DFT results

Within r²SCAN, SrFePuN3 (P21/m) is found to have an electron effective mass mn* (density of states) of 9.5 m_e, a conduction band effective density of states Nc at 300 K of 7.4e+20 per cm³, a CB1–CB2 separation within the CBM spin channel of 0.00 eV, an effective mass of a hole (m*h) of 10 m_e, a hole DOS effective mass of 7.4 m_e and a hole effective density of states (Nv) at 300 K of 5e+20 per cm³.